DFT results

We ran DFT (PBE) on GeSi2N4 in Pm (+4.5% shear strain between [010] and [100]) and found that its avg. NN distance r_NN is 1.762 Å, its minimum first-shell coordination distance d_min of N is 1.726 Å and its maximum first-shell bond length around nitrogen is 1.850 Å. We ran HSE06@PBE on tetragonal Cs2MgH2F2 in I4/mmm, no. 139 (uniaxially strained by +1.5% along [001]) and found that its calculated bandgap energy is 4.90 eV. We ran HSE03 on orthorhombic MgZnSn4O10 in Amm2, no. 38 and found that its calculated min. direct gap is 2.770 eV. When orthorhombic AuMn2FeO4 in Pmmm, no. 47 is calculated with DFT (PBE), the mean density of states in a window of roughly ±0.2 eV centred on E_F is 0.750 states/eV per atom, the spin polarization near the Fermi level is -45.32 % and the maximum site-projected spin moment is 4.097 Bohr magnetons.